Simulation summary

crystal; space group; theory; result
BaBiS₃; P2₁2₁2₁; r²SCAN+rVV10; "hole effective mass along a 0.98 m₀; hole effective mass along b 2.3 m₀; mh* along c 2.3 m₀"
tetragonal perovskite CsSrCl₃; -; r²SCAN+rVV10; "mh (∥ ab) 5.2 m₀; mh* along c 2.7 m₀"
RbCdSbF₆; P3; DFT-r2SCAN; "mh (∥ ab) 11 m₀; mh* along c 5.0 m₀"
SrYbF₅; C2/c; DFT-r2SCAN; hole eff. mass (4° from [101̄]) 46 m₀